Simulation summary

| Formula | Case | Functional | Remark | Thermochemical onset at 0 K [eV] |
|---|---|---|---|---|
| the gas-phase dissociative electron attachment e⁻ + V(O)Me3 → VMe3 + O⁻ | - | CCSD(T)//ωB97X-D3(BJ) | not checked against measurements; some of this molecule's thresholds have a large triples correction | 5.75 |
| gas-phase EI fragmentation MoO2HCl + e⁻ → [MoO2Cl]⁺ + H + 2e⁻ | - | PBE0-D3(BJ)//ωB97X-D3(BJ) | not checked against measurements | 12.21 |
| gas-phase EI fragmentation CuI2 + e⁻ → [CuI]⁺ + I + 2e⁻ | - | r²SCAN-D4//ωB97X-D3(BJ) | not checked against measurements; the double hybrid and the other functionals disagree; includes a large, rough spin-orbit shift | 11.10 |
| the gas-phase dissociative electron attachment e⁻ + POCl → PO⁻ + Cl | - | PBE0-D3(BJ)//ωB97X-D3(BJ) | not checked against measurements | 2.55 |
| gas-phase ion-pair formation e⁻ + GaBr3(NHMe2) → GaBr3⁻ + HNMe2⁺ + e⁻ | - | B2GP-PLYP-D3(BJ)//ωB97X-D3(BJ) | not checked against measurements | 7.81 |
| dissociative ionization of gaseous Ti(SiH3)Cl3 to TiCl3⁺ + SiH3 + 2e⁻ by electron impact | - | B2GP-PLYP-D3(BJ)//ωB97X-D3(BJ) | not checked against measurements | 10.61 |
| the gas-phase dissociative ionization e⁻ + AlCl2(NSi2H6) → AlCl(NSi2H6) + Cl⁺ + 2 e⁻ | - | PBE0-D3(BJ)//ωB97X-D3(BJ) | not checked against measurements | 17.89 |
| gas-phase dissociative ionization e⁻ + ZrCl2(NMe2) → ZrCl(NMe2)⁺ + Cl + 2 e⁻ | - | r²SCAN-D4//ωB97X-D3(BJ) | not checked against measurements | 11.58 |
| electron attachment to an isolated WF3(NH2) molecule with dissociation into neutral WF3 and the NH2⁻ anion | - | r²SCAN-D4//ωB97X-D3(BJ) | not checked against measurements; a ground state's spin is unsure | 3.17 |
| dissociative ionization of gaseous NbO2Cl into NbOCl + O⁺ + 2 e⁻ by electron impact | - | CCSD(T)//ωB97X-D3(BJ) | not checked against measurements; a large triples correction | 20.39 |
| dissociative attachment process e + SiCl2(C2H4) → Cl + SiCl(C2H4)⁻ in the gas phase | - | B2GP-PLYP-D3(BJ)//ωB97X-D3(BJ) | not checked against measurements | 2.29 |
| the gas-phase dissociative ionization e⁻ + PtMe2(cod) → PtMe2⁺ + cod + 2 e⁻ | cod: 1,5-cyclooctadiene | r²SCAN-D4//ωB97X-D3(BJ) | not checked against measurements | 10.98 |
| gas-phase dissociative electron attachment e⁻ + HfH(iPr)3 → HfH(iPr)2 + iPr⁻ | - | ωB97M-V//ωB97X-D3(BJ) | not checked against measurements | 3.54 |
| gas-phase ion-pair formation e⁻ + AlMe(OH) → Al(OH)⁺ + CH3⁻ + e⁻ | - | r²SCAN-D4//ωB97X-D3(BJ) | not checked against measurements | 10.38 |
| the gas-phase dissociative ionization e⁻ + InMe(NMe3) → InMe + NMe3⁺ + 2 e⁻ | - | r²SCAN-D4//ωB97X-D3(BJ) | not checked against measurements | 7.97 |
| dissociative electron attachment to gas-phase TaF2(OH) yielding F⁻ and TaF(OH) | - | B2GP-PLYP-D3(BJ)//ωB97X-D3(BJ) | not checked against measurements; a ground state's spin is unsure | 3.32 |